formula	space group	case	theory	remark	workfunction [eV]
Ti-Nb-Mo compound TiNbMo4	Cmmm	(010) surface, 14.3 Å film	DFT-PBEsol	-	4.04
Fe-Pd-Ag compound Fe2Pd6Ag	-	(001) film, about 8 Å thick (on the ordered crystal's own axes), with Ni for the outermost Fe	MS0	-	4.55
Ni4Cu5	I4/mmm	(100) surface, 11.2 Å film	DFT-HSE06	doubtful	4.25
ZrTiCu	P4/nmm	(100) surface, 7.6 Å film	DFT-r2SCAN	-	3.52
MgCu5	C2/m	(100) surface, 15.5 Å film	WC	-	4.22
Ta-Ru-Rh compound Ta6Ru5Rh	C2/m	(100) surface, 6.2 Å film	DFT-HSE06	-	4.63
La-Sc-Ti-Ir compound LaScTiIr2	I-4m2	(100) surface, 6.4 Å film	DFT-HSE06	-	3.46
NbAu4	I4/m	(110) surface, 9.0 Å film	vdW-DF-C09	-	4.83
Ge2La2OY2(100) surface	I4/mmm	6.8 Å film	DFT-r2SCAN	-	3.13
AsAuN2Ti4(11-20) surface	P-6m2	4.6 Å film	rev-vdW-DF2	-	3.99
scandium hafnium phosphide (ScHfP2)	I4_1/amd	(110) surface, 3.7 Å film	HISS	-	3.56
tantalum sulfide (Ta2S)	-	tantalum-site vanadium (13-fold site) in a sheet, 6.25% V	vdW-DF3-opt2	doubtful	4.24